Calculated properties

RuAl in Pm-3m, No. 221, vacancy-mediated scandium diffusion, Al sublattice, paired with V_Al, rich limits at the elemental references or the onset of spontaneous vacancy formation, other compounds not considered
functional: r²SCAN
remark: this method missed its lab check; a structure wasn't relaxed in its final electronic state; an upper bound; the vacancy wasn't relaxed in its final electronic state; diffusion in real samples may be far faster
Ru-rich activation energy for diffusion via equilibrium vacancies: 5.68 eV
Al-rich activation energy for diffusion via equilibrium vacancies: 7.10 eV

NbSi2 in P6_222, No. 180, vacancy-mediated iridium diffusion, Si sublattice, paired with V_Si, rich limits at the elemental references or the onset of spontaneous vacancy formation, other compounds not considered
functional: r²SCAN
remark: this method missed its lab check; diffusion in real samples may be far faster
Nb-rich activation energy for diffusion via equilibrium vacancies: 2.02 eV
Si-rich activation energy for diffusion via equilibrium vacancies: 2.82 eV

MoC in P-6m2, Ni migration by the vacancy mechanism, on Mo's site, paired with a vacancy of Mo, rich limits set by the pure elements or spontaneous vacancies, ignoring other compounds
functional: optB86b-vdW on r2SCAN geometries
remark: the same calculation in r2SCAN missed its lab check; diffusion in real samples may be far faster
Mo-rich activation energy for diffusion via equilibrium vacancies: 8.54 eV
C-rich activation energy for diffusion via equilibrium vacancies: 8.09 eV

ZrC in Fm-3m, No. 225, vacancy-mediated manganese diffusion, C sublattice, paired with V_C, rich limits at the elemental references or the onset of spontaneous vacancy formation, other compounds not considered
functional: RPBE on r2SCAN geometries
remark: the same calculation in r2SCAN missed its lab check; a lower path may be missing; diffusion in real samples may be far faster
Zr-rich activation energy for diffusion via equilibrium vacancies: 1.64 eV
C-rich activation energy for diffusion via equilibrium vacancies: 2.52 eV

Zr in P6_3/mmc, No. 194, vacancy-mediated manganese diffusion, substitutional on the Zr site, paired with V_Zr
functional: PBEsol on r2SCAN geometries
remark: the same calculation in r2SCAN missed its lab check on differences between solutes
activation energy of diffusion with equilibrium vacancies: 3.09 eV
Q at fixed vacancy concentration: 0.91 eV

VN in P-6m2, No. 187, vacancy-mediated palladium diffusion, substitutional on the V site, paired with a V vacancy, chemical potentials limited by the elemental phases or spontaneous vacancy formation, competing compounds neglected
functional: optB86b-vdW on r2SCAN geometries
remark: the same calculation in r2SCAN missed its lab check; a structure wasn't relaxed in its final electronic state; diffusion in real samples may be far faster
V-rich activation energy for diffusion via equilibrium vacancies: 7.03 eV
N-rich activation energy for diffusion via equilibrium vacancies: 4.30 eV

TiSi2 in Cmcm, No. 63, vacancy-mediated nickel diffusion, on the Ti site, paired with a V_Ti, axes a < c < b, rich limits from the pure elements or spontaneous vacancy formation, competing phases ignored
functional: RPBE on r2SCAN geometries
remark: the same calculation in r2SCAN missed its lab check; diffusion in real samples may be far faster
Ti-rich activation energy for diffusion via equilibrium vacancies: 5.84 eV
Si-rich activation energy for diffusion via equilibrium vacancies: 4.46 eV

Al in Fm-3m, No. 225, vacancy-mediated molybdenum diffusion, substitutional on the Al site, paired with V_Al
functional: RPBE on r2SCAN geometries
remark: the same calculation in r2SCAN missed its lab check on differences between solutes
activation energy of diffusion with equilibrium vacancies: 2.70 eV
Q at fixed vacancy concentration: 2.16 eV

TiAl3 in I4/mmm, Y migration by the vacancy mechanism, on Al's site, paired with a vacancy of Al, rich limits set by the pure elements or spontaneous vacancies, ignoring other compounds
functional: PBEsol on r2SCAN geometries
remark: the same calculation in r2SCAN missed its lab check; diffusion in real samples may be far faster
Ti-rich activation energy for diffusion via equilibrium vacancies: 2.97 eV
Al-rich activation energy for diffusion via equilibrium vacancies: 3.51 eV

ScAl in Pm-3m, Au migration by the vacancy mechanism, on Sc's site, paired with a vacancy of Sc, rich limits set by the pure elements or spontaneous vacancies, ignoring other compounds
functional: RPBE on r2SCAN geometries
remark: the same calculation in r2SCAN missed its lab check; the whole cell distorts, so it may depend on the cell's size; an upper bound; diffusion in real samples may be far faster
Sc-rich activation energy for diffusion via equilibrium vacancies: 2.00 eV
Al-rich activation energy for diffusion via equilibrium vacancies: 1.14 eV

Pd2Si in P-62m, No. 189, vacancy-mediated sodium diffusion, Pd sublattice, paired with V_Pd, rich limits at the elemental references or the onset of spontaneous vacancy formation, other compounds not considered
functional: optB86b-vdW on r2SCAN geometries
remark: the same calculation in r2SCAN missed its lab check; diffusion in real samples may be far faster
Pd-rich activation energy for diffusion via equilibrium vacancies: 2.76 eV
Si-rich activation energy for diffusion via equilibrium vacancies: 1.75 eV

OsAl in Pm-3m, No. 221, vacancy-mediated aluminum self-diffusion, self-diffusion, μ limits set by elemental reference phases or by vacancy formation energy reaching zero, no competing compounds included
functional: RPBE on r2SCAN geometries
remark: the same calculation in r2SCAN missed its lab check; diffusion in real samples may be far faster
Os-rich activation energy for diffusion via equilibrium vacancies: 5.56 eV
Al-rich activation energy for diffusion via equilibrium vacancies: 6.28 eV

NbAl3 in I4/mmm, No. 139, vacancy-mediated molybdenum diffusion, initial Mo substitution on the Al sublattice with an Al vacancy, most stable pair places Mo on a Nb site, chemical-potential bounds set by the pure elements or zero vacancy formation energy, no other compounds considered
functional: RPBE on r2SCAN geometries
remark: the same calculation in r2SCAN missed its lab check; an upper bound; diffusion in real samples may be far faster
Nb-rich activation energy for diffusion via equilibrium vacancies: 2.16 eV
Al-rich activation energy for diffusion via equilibrium vacancies: 2.72 eV

V2N in P-31m, No. 162, vacancy-mediated cadmium diffusion, substitutional on the V site, paired with a V vacancy, chemical potentials limited by the elemental phases or spontaneous vacancy formation, competing compounds neglected
functional: r²SCAN
remark: this method missed its lab check; diffusion in real samples may be far faster
V-rich activation energy for diffusion via equilibrium vacancies: 5.02 eV
N-rich activation energy for diffusion via equilibrium vacancies: 3.38 eV

Mo2C in Pbcn, No. 60, vacancy-mediated silicon diffusion, on the Mo site, paired with a V_Mo, axes a < c < b, rich limits from the pure elements or spontaneous vacancy formation, competing phases ignored
functional: r²SCAN
remark: this method missed its lab check; diffusion in real samples may be far faster
Mo-rich activation energy for diffusion via equilibrium vacancies: 4.69 eV
C-rich activation energy for diffusion via equilibrium vacancies: 4.44 eV

TaN in P-6m2, Sc migration by the vacancy mechanism, on Ta's site, paired with a vacancy of Ta, rich limits set by the pure elements or spontaneous vacancies, ignoring other compounds
functional: r²SCAN
remark: this method missed its lab check; diffusion in real samples may be far faster
Ta-rich activation energy for diffusion via equilibrium vacancies: 6.96 eV
N-rich activation energy for diffusion via equilibrium vacancies: 4.30 eV